Computed values

cubic Pt(111) grown on cubic La(111) by r²SCAN+rVV10 → work per unit area to separate the interface into two free surfaces 4.45 J m-2, minimum interfacial distance 2.63 Å, junction contact potential 2.39 eV
Fm-3m LiBr(100) on I-42m Cu2ZnGeS4(001) by r²SCAN+rVV10 → work per unit area to separate the interface into two free surfaces 0.462 J m-2, minimum interfacial distance 2.76 Å, interfacial dipole -0.419 eV
cubic Co(111) grown on hexagonal BaAgSb(0001) by r²SCAN+rVV10 (remark: this method failed a lab check: work of separation) → work per unit area to separate the interface into two free surfaces 0.883 J m-2
rhombohedral GeTe(11-20) grown on cubic MgTe2(100) by r²SCAN+rVV10 → work per unit area to separate the interface into two free surfaces 0.284 J m-2, minimum interfacial distance 2.70 Å, interfacial dipole -0.120 eV